Simulation summary

surface-bound Mo(NH3)P(PF3)2 on (001)-oriented, Mo/N-terminated beta-phase Mo2N
functional: rev-vdW-DF2
shortest interfacial Mo–N bond, adsorbate Mo to surface N: 2.07 Å
shortest Mo_ads–Mo_surf distance: 2.79 Å
shortest interfacial F–Mo bond, adsorbate F to surface Mo: 2.40 Å
shortest interfacial P–Mo bond, adsorbate P to surface Mo: 2.51 Å
longest molybdenum-phosphorus bond length in the adsorbate: 2.63 Å
longest fluorine-phosphorus bond length in the adsorbate: 1.69 Å